compound & symmetry & case & functional & remark & result \\
\hline
2H-S$_2$Sn & P$\bar{3}$m1, no. 164 & - & PBEsol+D3 & - & average volume per atom 21.7 Å³ per atom \\
cubic InN & F$\bar{4}$3m, no. 216 & Se atom occupying a N lattice site, 1 in 16 & LDA & doubtful: it includes the strain energy of another functional's geometry & energy of substitution 0.43 eV \\
CoFe$_2$Mn$_3$ & - & slab cut parallel to the (010) plane, about 8 Å thick (on the ordered crystal's own axes), with Ni for the outermost Mn & r²SCAN & doubtful & E$_{vac}$ − E$_F$ 4.63 eV \\
monoclinic Cu$_7$Y$_3$Zn$_2$ & C2/m, no. 12 & Ta atom occupying an Y lattice site (16-fold site), 1 in 9 & HSE06 & doubtful: it includes the strain energy of another functional's geometry & energy of substitution 1.99 eV \\
ZrCu3 & P63/mmc & - & PET-MAD-S 1.6 (machine-learned potential) & - & formation energy -0.09 eV/atom \\
α-As$_2$Se$_3$ & - & Bi atom occupying a Se lattice site (site 2 of 3), 1 in 24 & PET-OMat-S (machine-learned potential) & doubtful: it includes the strain energy of another functional's geometry & energy of substitution 1.12 eV \\
Hf2TaNi & P4/mmm & (110) surface, 8.8 Å film & HSE06 & - & density of states N(E) averaged over approximately E$_F$ ± 0.2 eV 0.772 states/eV per atom \\
fluorite-type PtSn2 & Fm-3m & - & LDA & doubtful: it includes the strain energy of another functional's geometry & formation energy -0.48 eV/atom \\
orthorhombic CdGaNO & Pca2$_1$, no. 29 & (010) facet, 13.8 Å film & r²SCAN & - & CBM depth below vacuum 3.98 eV \\
PbGe2Br6 & - & sheet & PBEsol & - & VBM depth below vacuum 6.50 eV \\
monoclinic GeLa$_2$O$_9$Zr$_2$ & C2/m, no. 12 & - & r2SCAN+D3(BJ)-ATM & - & formation energy -3.36 eV/atom \\
tetragonal Cu$_3$NiPt$_2$ & I4$_1$/amd, no. 141 & (001) facet, 5.5 Å film & HSE06 & - & calculated bandgap 0.00 eV \\
monoclinic BMg$_2$ & C2/m, no. 12 & S atom occupying a B lattice site, 1 in 18 & PET-OMAD-S (machine-learned potential) & - & energy of substitution 0.90 eV \\
trigonal Al$_3$AsPSb & P3m1, no. 156 & Se atom occupying an As lattice site (site 1 of 2), 1 in 8 & r²SCAN & doubtful & energy of substitution 0.53 eV \\
Ta2Ru5Al3 & P-1 & neutral Ru vacancy (site 2 of 3), 30-atom cell & r2SCAN+SOC & - & density of states N(E) averaged over approximately E$_F$ ± 0.4 eV 0.420 states/eV per atom \\
trigonal GePd$_2$ & P31m, no. 157 & As atom occupying a Pd lattice site (11-fold site), 1 in 18 & HSE06 & - & energy of substitution 2.12 eV \\